When the (100) facet of InTe (space group C2/m) (11.5 Å thick film) is calculated with PW91, the work function is 4.17 eV.
We ran r²SCAN+SOC on the (010) facet of ordered W0.5Mo0.5Si2 (space group Cmmm) (11.7 Å thick film) and found that its work function is 4.56 eV.
We ran PBEsol on the (001) facet of TaAs2 (space group C2/m) (13.5 Å thick film) and found that its work function is 5.03 eV.
When the (10-10) facet of CuTiSn (space group P63mc) (3.8 Å thick film) is calculated with PBE, the work function is 4.53 eV.
When the (11-20) facet of NiAs-type CrTe (8.2 Å thick film) is calculated with PBEsol, the work function is 4.34 eV.
When a slab model of the (001) surface of CdO (roughly 12 Å in thickness, outermost Cd sites occupied by Cu) is calculated with PBEsol, the work function is 5.97 eV.
We ran PBE+D3(BJ) on a nanosheet of TiTaS2Te2 (space group C2/m) (layer number N = 1) and found that its work function is 4.64 eV.
We ran PBEsol on the (110) facet of ZrTi2N3 (space group I4/mmm) (4.4 Å thick film) and found that its work function is 2.53 eV.